formula & system & method & remark & minimum bond distance r$_{min}$(Hf–O) [Å] & maximum Hf–O bond length [Å] & minimum bond distance r$_{min}$(Hf–F) [Å] & maximum Hf–F bond length [Å] & r(Hf_surf–F_ads) [Å] \\
\hline
surface-fluorinated ($\bar{1}$11)-oriented monoclinic HfO$_2$ (fluorine areal density 18.3 nm⁻²) & surface Hf atom (bonded to 3 O and 4 F, and to F of the adsorbate; 2.2 Å below the adsorbate-free surface's top heavy atom) beside intact adsorbed MoF6, adsorbate coverage of 0.76 per nm² & r2SCAN+rVV10 & the surface is metastable, as it has a lower form; a bond of the surface opens & 1.96 & 2.25 & 2.04 & 2.37 & 2.37 \\